hexagonal close-packed Ti was studied in DFT-PBEsol (remark: not checked against measurements; the lattice has imaginary phonons at 295 K in one or more functionals), where its ρλ along the a axis at constant λ equals 12.2 ×10⁻¹⁶ Ω m², its ρ₀λ product along c (constant mean free path approximation) equals 9.66 ×10⁻¹⁶ Ω m² and its directionally averaged resistivity–mean free path product, constant-λ approximation equals 11.2 ×10⁻¹⁶ Ω m².
Within DFT-r2SCAN, 1T-PtTe2 (r2SCAN structure) (remark: without dispersion, so weakly bound layers or chains may lie too far apart) is found to have a ρλ along the a axis at constant λ of 24.8 ×10⁻¹⁶ Ω m², a ρ₀λ product along c (constant mean free path approximation) of 22.2 ×10⁻¹⁶ Ω m² and a product of bulk resistivity and electron mean free path ρ0λ (constant λ, conductivity averaged over directions) of 23.9 ×10⁻¹⁶ Ω m².
Within r2SCAN + SOC, Y3Pd2Si3 [Cmcm] (r2SCAN structure, axes a < b < c) is found to have a ρλ along the a axis at constant λ of 25.0 ×10⁻¹⁶ Ω m², a (ρ₀λ)_b, constant mean free path of 25.0 ×10⁻¹⁶ Ω m², a ρ₀λ product along c (constant mean free path approximation) of 86.6 ×10⁻¹⁶ Ω m² and a product of bulk resistivity and electron mean free path ρ0λ (constant λ, conductivity averaged over directions) of 32.8 ×10⁻¹⁶ Ω m².
Within LAK, Li2MgIn [Fm-3m] (remark: not checked against measurements) is found to have a ρ₀ × λ, isotropic constant electron mean free path of 11.6 ×10⁻¹⁶ Ω m².
Within r2SCAN + SOC, Nb5Te4 [I4/m] (r2SCAN structure) is found to have a ρλ along the a axis at constant λ of 31.4 ×10⁻¹⁶ Ω m², a ρ₀λ product along c (constant mean free path approximation) of 16.6 ×10⁻¹⁶ Ω m² and a product of bulk resistivity and electron mean free path ρ0λ (constant λ, conductivity averaged over directions) of 24.2 ×10⁻¹⁶ Ω m².
Within DFT-PBEsol, CaIn [I4/mmm] (r2SCAN structure) is found to have a ρλ along the a axis at constant λ of 34.8 ×10⁻¹⁶ Ω m², a ρ₀λ product along c (constant mean free path approximation) of 11.1 ×10⁻¹⁶ Ω m² and a product of bulk resistivity and electron mean free path ρ0λ (constant λ, conductivity averaged over directions) of 20.3 ×10⁻¹⁶ Ω m².
Within DFT-HSE06, Lu3Cu4Ge4 [Immm] (r2SCAN structure, axes a < b < c) is found to have a ρλ along the a axis at constant λ of 21.8 ×10⁻¹⁶ Ω m², a (ρ₀λ)_b, constant mean free path of 31.9 ×10⁻¹⁶ Ω m², a ρ₀λ product along c (constant mean free path approximation) of 44.3 ×10⁻¹⁶ Ω m² and a product of bulk resistivity and electron mean free path ρ0λ (constant λ, conductivity averaged over directions) of 30.1 ×10⁻¹⁶ Ω m².
NiPdAs [P-62m] (r2SCAN structure) was studied in DFT-HSE06, where its ρλ along the a axis at constant λ equals 15.5 ×10⁻¹⁶ Ω m², its ρ₀λ product along c (constant mean free path approximation) equals 12.3 ×10⁻¹⁶ Ω m² and its product of bulk resistivity and electron mean free path ρ0λ (constant λ, conductivity averaged over directions) equals 14.2 ×10⁻¹⁶ Ω m².
Within LAK, PdIn [Pm-3m] (remark: not checked against measurements) is found to have a ρ₀ × λ, isotropic constant electron mean free path of 9.12 ×10⁻¹⁶ Ω m².
Within DFT-HSE06, LiB [P6_3/mmc] (remark: not checked against measurements; the lattice has imaginary phonons at 295 K in one or more functionals) is found to have a ρλ along the a axis at constant λ of 61.1 ×10⁻¹⁶ Ω m², a ρ₀λ product along c (constant mean free path approximation) of 7.60 ×10⁻¹⁶ Ω m² and a directionally averaged resistivity–mean free path product, constant-λ approximation of 18.3 ×10⁻¹⁶ Ω m².
A15 Nb3Al [Pm-3n] (r2SCAN structure) was studied in DFT-r2SCAN (remark: the lattice has imaginary phonons at 295 K in one or more functionals), where its ρ₀ × λ, isotropic constant electron mean free path equals 7.55 ×10⁻¹⁶ Ω m².
Sc3NiC4 [Immm] (r2SCAN structure, axes a < b < c) was studied in DFT-PBEsol, where its ρλ along the a axis at constant λ equals 17.8 ×10⁻¹⁶ Ω m², its (ρ₀λ)_b, constant mean free path equals 20.2 ×10⁻¹⁶ Ω m², its ρ₀λ product along c (constant mean free path approximation) equals 46.4 ×10⁻¹⁶ Ω m² and its product of bulk resistivity and electron mean free path ρ0λ (constant λ, conductivity averaged over directions) equals 23.6 ×10⁻¹⁶ Ω m².
A15 Mo3Ir was studied in LAK (remark: not checked against measurements; the lattice has imaginary phonons at 295 K in one or more functionals), where its ρ₀ × λ, isotropic constant electron mean free path equals 10.1 ×10⁻¹⁶ Ω m².
InTaSe2 [P-6m2] (r2SCAN structure) was studied in DFT-HSE06 (remark: the lattice has imaginary phonons at 295 K in one or more functionals), where its ρλ along the a axis at constant λ equals 18.9 ×10⁻¹⁶ Ω m², its ρ₀λ product along c (constant mean free path approximation) equals 36.0 ×10⁻¹⁶ Ω m² and its product of bulk resistivity and electron mean free path ρ0λ (constant λ, conductivity averaged over directions) equals 22.5 ×10⁻¹⁶ Ω m².
W2As3 [C2/m] (r2SCAN structure, axes b < c < a) was studied in LAK, where its product of bulk resistivity and electron mean free path ρ0λ (constant λ, conductivity averaged over directions) equals 30.8 ×10⁻¹⁶ Ω m².
Heusler Cu2ZrAl was studied in r2SCAN + SOC (remark: not checked against measurements), where its ρ₀ × λ, isotropic constant electron mean free path equals 12.3 ×10⁻¹⁶ Ω m².